DFT results

C [Fd-3m], Mg on C's site next to N on C's site, charge 0, spin 1/2, about Cs symmetry, nucleus: C with 4 C at 1.52 to 1.55 Å, 2.3 Å from the atom with the most spin, mean of 2 alike by DD-PBE0 on HSE06 geometries → ¹³C isotropic hyperfine parameter a$_{iso}$ 28.1 MHz, dipolar part of the ¹³C hyperfine interaction, (A∥ − A$_{iso}$)/2 5.24 MHz, integrated spin magnetization in the atom's Voronoi volume 0.039 electrons
4H-SiC [P63mc], Os on Si's site, 4H polytype, charge +2, spin 1, on the quasi-cubic site of Si, about C3v symmetry, nucleus: C with 1 Os at 1.94 Å and 3 Si at 1.94 Å, 1.94 Å from the atom with the most spin by HSE06 → ¹³C isotropic hyperfine parameter a$_{iso}$ -10.6 MHz, dipolar part of the ¹³C hyperfine interaction, (A∥ − A$_{iso}$)/2 -2.43 MHz, integrated spin magnetization in the atom's Voronoi volume 0.084 electrons, site-projected net spin of s character (PAW sphere) -0.002 electrons, integrated p spin density inside the atomic PAW sphere 0.031 electrons